Simulation summary

Task: estimate the LAK on r2SCAN geometries result for a Zn atom (bonded to 5 O at 1.99 to 2.19 Å) (the higher in coupling of 2 such) in underdense amorphous InGaZnO4 of density 5.24 g/cm³ (pristine, quenched model 5) (remark: such values missed their lab check; a learned potential made the glass).
Answer: ⁶⁷Zn C_Q 20.0 MHz

Q: What does LAK with a full core hole on r2SCAN geometries give for an O atom (neighbours Ga at 1.84 Å (which has 4 O), Ga at 1.86 Å (4 O), Ga at 2.03 Å (5 O)) in Ga2O3 in the amorphous state (pristine structure from quench run 1, 1 eV line broadening, absolute energy scale set by the measured peak of ZnO) (remark: not checked against measurements; a learned potential made the glass)?
A: The absolute height of the 1st of 3 peaks in the oxygen K-edge absorption spectrum is 1.10 Mb, the O K-edge XAS peak cross-section (peak 2 of 3) is 0.75 Mb and the σ_abs at the 3rd of 3 O K-edge peaks is 0.43 Mb.

Q: What does HSE06 give for Hf0.5Zr0.5O2:(Y,F) in the polar Pca2₁ phase, 6.25% cation-site Y and 3.12% anion-site F (fully relaxed, single Hf15Zr15Y2O62F2 SQS) (remark: not checked against measurements)?
A: The B_VRH is 208 GPa and the shear modulus (Voigt–Reuss–Hill average) is 109 GPa.

Task: estimate the DD-RSH-CAM result for Si incorporated on the Hf sublattice in ordered Hf0.5Zr0.5O2 (P-1) (ordered alloy).
Answer: nearest-neighbour Si–O distance, charge state -1 1.64 angstrom, displacement of Si from the lattice site in charge state -1 0.67 angstrom, nearest-neighbour Si–O distance, charge state -2 1.75 angstrom and displacement of Si from the lattice site in charge state -2 0.52 angstrom

Task: estimate the LAK on r2SCAN geometries result for an O atom (bonded to 1 In and 3 Ga; 2.95 Å from the defect) at an O vacancy (charge 0; the missing O was bonded to 1 In, 1 Ga and 1 Zn; nearest metals Ga at 1.6 Å, Zn at 1.6 Å, In at 2.0 Å, In at 3.5 Å and Ga at 3.6 Å) in amorphous In-Ga-Zn oxide (In:Ga:Zn = 2:1:2) (remark: such values missed their lab check; a learned potential made the glass).
Answer: ¹⁷O quadrupolar coupling constant C_Q -2.25 MHz

Task: estimate the HSE06 (partly with r2SCAN force constants) + T-matrix and Boltzmann transport result for C incorporated on the B sublattice in c-boron nitride ([defect] = 1×10²⁰ cm⁻³, q = +1, ignoring scattering from mobile carriers) (remark: the same calculation in r2SCAN missed its lab check on dopants that give free carriers; the defect's scattering is probably a little low).
Answer: κ_lat at 300 K with the defect modeled as a pure force-constant perturbation 853 W/m-K

Task: estimate the r2SCAN-D4/SMD//B3LYP-D4 with no outer waters result for the aqueous conversion of [Cu(H2NSO3)(H2O)3] (roughly tetrahedral, singlet, ligand bound by 1 amide N) to [Cu(H2NSO3)(H2O)2] (T-shaped, singlet, ligand bound by 1 amide N) (balanced by liquid water; ligand, in any protonation state: sulfamate) (remark: not checked against measurements).
Answer: standard Gibbs energy change (ΔG°, 25 °C) -3.2 kJ mol⁻¹

Q: What does rev-vdW-DF2 give for CHCCHCHC(ads) on the mixed Mo–Si termination of tetragonal MoSi2(110)?
A: The net atoms-in-molecules (AIM) charge of the adsorbate is -3.42 e, the ΔΦ_ads at an area of 1.25 nm² per adsorbate is -0.15 eV and the highest unscaled harmonic adsorbate frequency ω_max is 3033 cm^-1.

Task: estimate the LAK on r2SCAN geometries result for a Ga atom (bonded to 4 O; 3.16 Å from the defect) at interstitial H (charge +1; as a hydroxyl; nearest metals Ga at 2.3 Å, Zn at 2.6 Å, Ga at 2.9 Å, In at 3.1 Å and Ga at 3.2 Å) in amorphous indium gallium zinc oxide with an atomic ratio of In:Ga:Zn = 2:2:1 (remark: such values missed their lab check; a learned potential made the glass; includes a lasting rearrangement of the glass).
Answer: ⁷¹Ga C_Q 19.8 MHz

Task: estimate the r2SCAN-D4//ωB97X-D3(BJ) result for the gas-phase ion-pair formation e⁻ + CoCl(NH2) → CoCl⁺ + NH2⁻ + e⁻ (remark: not checked against measurements; an electronic state is unsure).
Answer: 0 K thermochemical limit for the reaction 11.57 eV

Task: estimate the PBEsol on r2SCAN geometries result for one impact of a neutral 25 eV Ne atom on clean Cu(111) surface (normal incidence, aimed 0.1 Å from the topmost Cu atom, impact parameters 0.10 Å to top-layer Cu and 1.36 Å to Cu lying 2.1 Å below the top, slab temperature 0 K, at maximum force on the projectile) (remark: not checked against measurements; the pseudopotentials make the closest collision's repulsion too low; one trajectory, not a mean).
Answer: E_pot relative to the resting slab plus the isolated projectile 18.68 eV

Q: What does r2SCAN+rVV10 give for tetragonal (P42/nmc) ZrO2 with Al on 12.5% of the cation sites and Ta on 12.5% of the cation sites (stress-free, one quasi-random Zr24Al4Ta4O64 cell) (remark: the tetragonal cell is distorted, and is tetragonal only on average; the cell is held, and may deform if free)?
A: The effective polar phonon frequency ω_eff is 225 cm^-1.

Task: estimate the ωB97M-V//ωB97X-D3(BJ) result for the gas-phase ion-pair formation e⁻ + CuS → Cu⁺ + S⁻ + e⁻ (remark: not checked against measurements).
Answer: 0 K thermochemical limit for the reaction 8.53 eV

Task: estimate the r2SCAN on PBEsol geometries result for randomly placed Si vacancies in TiSi2 (Fddd) (11.9 per 100 lattice sites, or 18% of the Si sites) (remark: the lattice partly rebuilt itself on relaxing; a cell changed shape, which a film might not allow; not fully relaxed).
Answer: rough proportion of the projected density of states (PDOS) at the Fermi energy due to titanium 86 % and rough proportion of the projected density of states (PDOS) at the Fermi energy due to silicon 14 %

Task: estimate the rev-vdW-DF2 result for subsurface interstitial O under the Al-terminated θ-CuAl2(001) surface (1.4 O atoms/nm², most stable site 2.15 to 5 Å deep).
Answer: ν_min(O) (lowest of 3 modes, fixed host) 353 cm^-1, frequency ν of the second stiffest of the three localized O modes with the host held fixed 386 cm^-1 and wavenumber ν̃ of the highest of three localised oxygen vibrations in a static lattice 501 cm^-1

Q: What does PBEsol ΔSCF on r2SCAN+rVV10 geometries give for an O atom (bonded to Mo, and to Hf of the surface) of intact adsorbed MoO2Cl2 on bare, unpassivated (-111) surface of the monoclinic polymorph of HfO2 (at a coverage of 0.76/nm²) (remark: its lab check passed, but had no case like this)?
A: The EB(O 1s) (adsorbate-free surface E_vac = 0, calibrated to one experimental line) is 536.14 eV and the binding energy offset of the oxygen 1s photoemission peak from the substrate's own peak is 0.49 eV.

Q: What does r2SCAN+rVV10 give for polar orthorhombic ZrO2 (space group Pca2_1) with 6.25% of the cations replaced by La and 6.25% by Nb (fully relaxed at zero stress, one Zr28La2Nb2O64 special quasirandom structure, uniform switching path that exchanges the polar and spacer layers)?
A: The mean anion displacement relative to the cations is 0.562 angstrom and the effective charge per anion over the polarization reversal path is -1.98 e.

Q: What does r2SCAN on r2SCAN+rVV10 geometries give for a C atom (in a molecule with no bond to the surface; bonded to 3 H and Si; one of 6 alike) of intact adsorbed SiMe3(NHSiMe3) on SiO2(101) (α-cristobalite, single SiOH: 4.9 nm⁻²) (at a coverage of 0.61/nm²)?
A: The C Bader charge (ground state) is -0.75 e, the net Bader charge of the core-ionized carbon atom, core-hole charge included is -1.41 e, the increase in the adsorbate's Bader electron population with the core hole (an overestimate of the charge transfer) is 0.05 and the range of initial-state C 1s core-level shifts among like atoms (max − min) is 0.39 eV.

Q: What does B2GP-PLYP-D3(BJ)//ωB97X-D3(BJ) give for the gas-phase dissociative electron attachment e⁻ + GaMeF2 → GaMeF⁻ + F (remark: not checked against measurements)?
A: The 0 K thermochemical limit for the reaction is 3.91 eV.

Task: estimate the a collision-limit estimate on CCSD(T)//PBE0-D3(BJ) result for the gas-phase reaction ZrCp2Me2 → ZrCp2Me + Me (remark: not checked against measurements).
Answer: log10 of an upper bound on the high-pressure rate constant in s⁻¹ at 200 °C -9.6, log10 of an upper bound on the high-pressure rate constant in s⁻¹ at 300 °C -4.6 and log10 of an upper bound on the high-pressure rate constant in s⁻¹ at 400 °C -1.2

Q: What does rev-vdW-DF2//r2SCAN+rVV10 give for Al(110) slab, initially bare, with S surface coverage of 1.1 atoms per square nanometre (surface unit cell of 0.90 nm²) (remark: r2SCAN+rVV10 missed its lab check on level shifts)?
A: The WF is 4.60 eV and the Δφ vs. the unmodified surface is 0.34 eV.

Task: estimate the LDA result for polar orthorhombic (Pca21) Hf0.5Zr0.5O2 with Y on 12.5% of the cation sites and Ta on 12.5% of the cation sites (stress-free, one quasi-random Hf12Zr12Y4Ta4O64 cell, lowest unconstrained path found for polarization reversal in 32 formula units) (remark: not checked against measurements).
Answer: energy barrier for polarization reversal 30.6 meV per formula unit

Q: What does PBE0-D3(BJ)//ωB97X-D3(BJ) give for the gas-phase ion-pair formation e⁻ + SnEtCl → SnEt⁺ + Cl⁻ + e⁻ (remark: not checked against measurements)?
A: The 0 K thermochemical limit for the reaction is 7.16 eV.

Task: estimate the r²SCAN result for the (301) twin boundary of NiSi with the MnP structure.
Answer: min. Ni-Ni interatomic distance, d_min 2.45 angstrom, shortest Ni–Si interatomic distance 2.17 angstrom and min. Si-Si interatomic distance, d_min 2.34 angstrom